Simulation summary

At the harmonic transition-state theory on rev-vdW-DF2 level, CH2N* → CH2* + N* on Ru(10-15) (remark: this method missed its lab check on barriers) shows a lg(k_fwd/s⁻¹) at 200 °C of 4.3, a lg(k_fwd/s⁻¹) at 300 °C of 5.9, a lg(k_fwd/s⁻¹) at 400 °C of 7.0 and a log10 of the reverse rate constant in s⁻¹ at 300 °C, per site at unit coverages of 2.3.

At the harmonic transition-state theory on optB88-vdW//rev-vdW-DF2 level, the dissociation step *CCHCO → *CHC + *CO on the (110) facet of Mo (remark: the same calculation in rev-vdW-DF2 missed its lab check on barriers) shows a lg(k_fwd/s⁻¹) at 200 °C of 5.7, a lg(k_fwd/s⁻¹) at 300 °C of 7.1, a lg(k_fwd/s⁻¹) at 400 °C of 8.0 and a log10 of the reverse rate constant in s⁻¹ at 300 °C, per site at unit coverages of 0.5.